First-principles data

dissociation of adsorbed AlH3(N(CH3)3) into adsorbed AlH3 and adsorbed N(CH3)3 on Mo(110) with 10.7 O nm⁻² preadsorbed, 1.12 nm² cell
functional: harmonic transition-state theory on r2SCAN+rVV10//rev-vdW-DF2
remark: the same calculation in rev-vdW-DF2 missed its lab check on clean surfaces' barriers; the layer has a lower arrangement that the search missed; the layer rearranges into a higher form than its reference, and a lower one may exist; only an estimate, as no saddle converged; may be too fast, as any rise to the separated fragments isn't counted; further bonds break past the saddle
log₁₀ of the reaction probability per gas-surface collision at 300 °C, without blocking by the layer: 0.0

elementary step RuCl2(CO)3* → RuCl(CO)3* + Cl* on Zn-covered Ru(0001) with 15.7 preadsorbed Zn atoms per nm², 1.02 nm² cell
functional: harmonic transition-state theory on RPBE//rev-vdW-DF2
remark: may be too fast, as any rise to the separated fragments isn't counted
base-10 logarithm of the reactive sticking coefficient at 300 °C: -1.1

elementary step HCHO* → HCO* + H* on Cl-covered Rh(111) with 6.0 preadsorbed Cl atoms per nm², 1.01 nm² cell
functional: harmonic transition-state theory on optB88-vdW//rev-vdW-DF2
remark: the same calculation in rev-vdW-DF2 missed its lab check on clean surfaces' barriers; any barrier to entering the layer is left out
log₁₀ of the reaction probability per gas-surface collision at 300 °C, without blocking by the layer: -0.4

dissociation of adsorbed N2H4 into 2 adsorbed NH2 on Ir(111) at a Cl precoverage of 7.8 nm⁻², 1.03 nm² cell
functional: harmonic transition-state theory on rev-vdW-DF2
remark: this method missed its lab check on clean surfaces' barriers; the search may have missed a lower arrangement of the layer; any barrier to entering the layer is left out; the saddle is mainly another motion than the bond's breaking
log₁₀ of the reaction probability per gas-surface collision at 300 °C, without blocking by the layer: 0.0